Simulation summary

formula & space group & case & experiment & theory & Curie-Weiss temperature by the fit to orders [K] \\
\hline
MnCrF5 & C2/c & - & MnCrF5 (phase not stated): Curie-Weiss temperature = -16 K (magnetic susceptibility) & r2SCAN+U fit to orders & 17 \\
zeta-Mn2N & - & transition: Néel & - & r2SCAN fit to orders & -1161 \\